First-principles data

With PET-OMat-S (machine-learned potential), we obtain for NiAuSn8Sb10 (space group Cmmm) (remark: doubtful: the cell and its end members may not have kept one structure) an AuSn4Sb5–NiSn4Sb5 mixing energy (I4/mmm endmembers as reference) of -0.733 meV atom⁻¹.
Calculations on Ti5Se4 (space group I4/m) with GGA-PBEsol yield a unit-cell parameter a of 9.594 angstrom and a lattice parameter c of 3.425 angstrom.
Calculations on Zr substituting for Au in A15 Ta3Au (space group Pm-3n) (1 in 8) with r²SCAN yield a unit-cell parameter a of 5.227 angstrom, an average distance from the dopant site to its 12 nearest neighbors of 2.931 angstrom and a ΔV/V (per-atom volumes) of 0.933 %.
With B1WC, we obtain for YInSeS2 (space group Cm) a computed bandgap energy of 1.25 eV.